Computed values

## GaN (gallium mononitride), substitutional As impurity at the N site paired with a substitutional B impurity at the Ga site (As_{N}–B_{Ga}), charge 0, Cs symmetry
PBEsol at r2SCAN's lattice results
mean distance from B to 3 N neighbours (for the defect's B): 1.629 Å